{"formula": "Sc-Zr-Sn compound ScZrSn", "sg": "P63/mmc", "xc": "r²SCAN", "V/N [Å^3/atom]": 22.1}
{"formula": "Y3IrO6 (yttrium iridium oxide)", "sg": "R-3", "xc": "HSE06", "magnetic moment per atom [μB/atom]": 0.00}
{"formula": "Ag2SO3", "sg": "P21/c", "case": "(101)-oriented surface", "xc": "r²SCAN", "γ_surf [J m⁻²]": 0.37}
{"formula": "MgHf2N3 (magnesium hafnium nitride)", "sg": "Immm", "xc": "r²SCAN", "formation enthalpy [eV/atom]": -1.76}
{"formula": "Sc-Co-Ru compound Sc4Co3Ru", "sg": "P4/mmm", "xc": "r²SCAN+DMFT at 600 K with a fixed double counting, paramagnetic, from the conductivity under 0.5 eV", "ħω_p (DMFT, σ(ω) integrated from 0 to 0.5 eV) [eV]": 4.76}
{"formula": "MnFe2Ge2 (manganese iron germanide)", "sg": "Pmma", "case": "(111)-oriented surface", "xc": "r²SCAN", "γ_surf [J m⁻²]": 1.50}
{"formula": "Cr2GaC (chromium gallium carbide)", "sg": "P63/mmc", "xc": "r²SCAN", "elastic shear modulus [GPa]": 94.5, "Young's modulus of elasticity [GPa]": 232}
{"formula": "Ag2SnTeSe2", "sg": "Cmc21", "xc": "HSE06+D3", "V/N [Å^3/atom]": 28.3}